Calculated properties

## CoIrGe2 (space group #26), at the lattice parameters of RuIrGe2
DFT-r2SCAN results
N(E) within ~0.2 eV of E_F: 0.328 states/eV per atom
spin polarisation near the Fermi level: 0.14 %
highest spin magnetic moment among all atomic sites: 0.909 μ_B

## Zr2PdZn (space group #123)
DFT (LDA) results
N(E) within ~0.2 eV of E_F: 0.767 states/eV per atom
⟨v_F⟩: 3.627 10⁵ m/s

## Fe4Al3 (space group #139), [001] axis strained uniaxially by +3%
DFT-r2SCAN results
N(E) within ~0.2 eV of E_F: 0.462 states/eV per atom
spin polarisation near the Fermi level: -22.25 %
highest spin magnetic moment among all atomic sites: 2.653 μ_B
total energy per atom referenced to zero strain: 4.094 meV/atom
σ (uniaxial, tension positive): 3.313 GPa

## Ti2MoAl2 (space group #12)
DFT-r2SCAN results
N(E) within ~0.2 eV of E_F: 0.655 states/eV per atom
direction-averaged ω_p: 3.268 eV
bulk resistivity × MFP, directional mean: 15.73 10⁻¹⁶ Ω m²